With r²SCAN+SOC, we obtain for orthorhombic TiCoZn$_{2}$ (Pmmn, #59) an anisotropy constant K of 0.13 MJ/m³ and an E$_{MCA}$ of 0.044 meV per magnetic atom.
With r²SCAN+rVV10 shifted to the HSE06 gap, we obtain for triclinic AuN2Te (P-1) a direct-transition absorption coefficient α(589 nm) of 27 per μm.
With r²SCAN+SOC, we obtain for tetragonal Zr$_{4}$FePd (P4/mcc, #124) a m$_{orb}$(Fe) for M ∥ a of 0.042 Bohr magnetons.
Calculations on tetragonal La$_{2}$Rh$_{3}$IrSb$_{4}$ (P$\bar{4}$m2, #115) with r2SCAN yield a principal EFG component V$_{zz}$ at the Ir site of -15.8 ×10²¹ V/m² and an iridium electric field gradient (EFG) asymmetry parameter of 0.00.
With HSE06, we obtain for the Cr$_\text{Mg}$ defect in a-Al$_{28.57}$Mg$_{14.29}$O$_{57.14}$ (at.%) (mean over sites) (remark: this method missed its lab check; a learned potential made the glass; only 1 of 6 sites gave a value) a vertical transition level (+2 → +3) relative to the valence band maximum of -1.48 eV and a vertical trap depth below the conduction band edge for q = +2 → +3 of 6.48 eV.
Calculations on monoclinic Ba$_{2}$PdPt$_{2}$ (C2/c, #15) with r2SCAN yield a principal EFG component V$_{zz}$ at the Pt site of 29.1 ×10²¹ V/m² and a platinum electric field gradient (EFG) asymmetry parameter of 0.98.
With r²SCAN+U, we obtain for rhombohedral Bi$_{2}$NiGeO$_{6}$ (R3, #146) a per-axis rms displacement of Bi atoms from equilibrium at 298 K of 0.079 angstrom, a per-axis rms displacement of Ni atoms from equilibrium at 298 K of 0.071 angstrom, a per-axis rms displacement of Ge atoms from equilibrium at 298 K of 0.064 angstrom and a per-axis rms displacement of O atoms from equilibrium at 298 K of 0.084 angstrom.
Calculations on the W$_\text{Y}$ defect in orthorhombic yttrium oxytungstate (Y$_{2}$WO$_{6}$) (P2$_{1}$2$_{1}$2$_{1}$, #19) (site 4a at 0.02 0.1 0.47) with r²SCAN with HSE06 band edges yield an emission FWHM at 300 K for hole capture in charge state +2 of 0.62 eV.
With r²SCAN+rVV10 with HSE06 band edges, we obtain for C2/m AlNbO4(110) on Fd-3m Bi2Sn2O7(110) a CBO (AlNbO$_{4}$ − Bi$_{2}$Sn$_{2}$O$_{7}$) of 1.45 eV.
Calculations on Ru on H-terminated diamond(001) with r2SCAN yield an interface energy E$_{int}$ of 3.25 J m-2.
With r2SCAN, we obtain for monoclinic Rb$_{3}$BiF$_{7}$ (Cm, #8) a number of electrons in occupied 2p states per F atom of 5.7 and a normalized first moment of the occupied F 2p projected density of states about the VBM of -2.91 eV.
Calculations on tetragonal CoAu$_{2}$Zn$_{5}$ (I4/mmm, #139) with r2SCAN yield a principal EFG component V$_{zz}$ at the Au site of -4.72 ×10²¹ V/m² and a gold electric field gradient (EFG) asymmetry parameter of 0.02.
Calculations on tetragonal Pd$_{4}$Ag$_{3}$Au (I4/mmm, #139) with r2SCAN yield a principal EFG component V$_{zz}$ at the Au site of -4.94 ×10²¹ V/m² and a gold electric field gradient (EFG) asymmetry parameter of 0.00.
Calculations on triclinic Ag$_{2}$RhV$_{2}$Se$_{6}$ (P$\bar{1}$, #2) with r2SCAN yield an atomic volume of 23 Å³/atom.
Calculations on hexagonal ThIr$_{3}$B$_{2}$ (P6/mmm, #191) with r2SCAN yield an Ir quadrupolar coupling constant C$_{Q}$ (absolute value) of 201 MHz, a highest NQR transition frequency for Ir of 112 MHz, a principal EFG component V$_{zz}$ at the B site of -0.36 ×10²¹ V/m², a B quadrupolar coupling constant C$_{Q}$ (absolute value) of 0.350 MHz and a highest NQR transition frequency for B of 0.175 MHz.
With HSE06, we obtain for Ba3Rh2IrO9 (R-3m) a maximum absolute local magnetic moment on Rh (atomic-sphere integration) of 0.44 Bohr magnetons and a maximum absolute local magnetic moment on O (atomic-sphere integration) of 0.16 Bohr magnetons.
Calculations on the O$_\text{N}$ defect in monoclinic Sr$_{5}$Ti$_{2}$N$_{6}$ (C2/c, #15) (site 8f at 0.06 0.48 0.38) with r²SCAN with HSE06 band edges (remark: further charges may be stable) yield a (+1/0) charge transition level below the CBM of 0.33 eV.
With r2SCAN, we obtain for tetragonal CrRu$_{4}$Ga$_{3}$ (I4/mmm, #139) a mean spins by Hirshfeld partitioning (Cr) of 2.46 μB.
With r²SCAN+rVV10, we obtain for Y6OsI10 (P-1) a principal EFG component V$_{zz}$ at the Os site of 103 ×10²¹ V/m², an osmium electric field gradient (EFG) asymmetry parameter of 0.03, an Os quadrupolar coupling constant C$_{Q}$ (absolute value) of 2140 MHz and a highest NQR transition frequency for Os of 1070 MHz.
With r2SCAN, we obtain for Mg3Nb6O11 (P-3m1) an electron polaron mass of 1.8 mₑ and a polaron-renormalised hole mass of 2.9 mₑ.
Calculations on orthorhombic LaMg$_{2}$Pt (Cmcm, #63) with r2SCAN yield a principal EFG component V$_{zz}$ at the Pt site of 31.0 ×10²¹ V/m² and a platinum electric field gradient (EFG) asymmetry parameter of 0.68.
With r²SCAN+rVV10, we obtain for monoclinic Mg$_{2}$MnTe$_{3}$ (Cc, #9) a per-axis rms displacement of Mg atoms from equilibrium at 0 K of 0.064 angstrom, a per-axis rms displacement of Mn atoms from equilibrium at 0 K of 0.053 angstrom and a per-axis rms displacement of Te atoms from equilibrium at 0 K of 0.044 angstrom.
Calculations on tetragonal Ru$_{2}$FeGa (P4/mmm, #123) with r²SCAN+SOC yield an anisotropy constant K of -0.63 MJ/m³ and an E$_{MCA}$ of -0.21 meV per magnetic atom.
With r2SCAN, we obtain for tetragonal La$_{2}$Sn (I4/mmm, #139) a principal EFG component V$_{zz}$ at the Sn site of 0.54 ×10²¹ V/m² and a tin electric field gradient (EFG) asymmetry parameter of 0.03.
Calculations on Au-197 Mossbauer data on tetragonal CaRhAuSi$_{2}$ (I$\bar{4}$m2, #119) with r2SCAN yield an Au Mössbauer ΔE$_{Q}$ of 0.35 mm/s, a principal EFG component V$_{zz}$ at the Au site of 3.33 ×10²¹ V/m² and a gold electric field gradient (EFG) asymmetry parameter of 0.00.
Calculations on holes in Bi2O(SO4)2 (P-1) with r²SCAN+SOC (remark: The holes are so heavy that they may hop rather than move in bands, which the calculation assumes) yield a peak τ-scaled power factor σS²/τ at 300 K of 1.8 ×10¹⁰ W/(m K² s), a peak τ-scaled power factor σS²/τ at 600 K of 2.8 ×10¹⁰ W/(m K² s) and a peak τ-scaled power factor σS²/τ at 900 K of 3.2 ×10¹⁰ W/(m K² s).
Calculations on orthorhombic KNaAl$_{2}$O(AsO$_{4}$)$_{2}$ (Pnma, #62) (at 300 K) with r2SCAN yield a lattice thermal conductivity along the c axis of 0.68 W m⁻¹ K⁻¹.
With r²SCAN with HSE06 band edges, we obtain for the Fe$_\text{Hf}$ defect in orthorhombic hafnia (HfO$_{2}$) (Pca2$_{1}$, #29) (in the growth that favours it most) a ΔH$_{f}$ (E$_{F}$ = E$_{VBM}$ + E$_{g}$/2) of 0.27 eV.
Calculations on La3CuSnSe7 (P63) with r²SCAN+SOC yield an intrinsic thermopower at 900 K of -245 uV/K.
With r2SCAN, we obtain for tetragonal Ti$_{4}$TaBi$_{2}$ (I4/mcm, #140) a Curie-Weiss temperature θ$_{CW}$ of 63 K.
Calculations on the 197Au Mössbauer spectrum of La4Pd3Au (Pmm2) with r2SCAN yield an Au Mössbauer ΔE$_{Q}$ of 1.89 mm/s, a principal EFG component V$_{zz}$ at the Au site of 17.8 ×10²¹ V/m² and a gold electric field gradient (EFG) asymmetry parameter of 0.03.
With r²SCAN+rVV10, we obtain for triclinic InPSe3S (P1) a u$_{rms}$(In) along a at 298 K of 0.115 angstrom, an rms vibrational amplitude of In in the b direction at 298 K of 0.117 angstrom, a u$_{rms}$ of In along c at 298 K of 0.121 angstrom, a u$_{rms}$(P) along a at 298 K of 0.106 angstrom, an rms vibrational amplitude of P in the b direction at 298 K of 0.108 angstrom and a u$_{rms}$ of P along c at 298 K of 0.104 angstrom.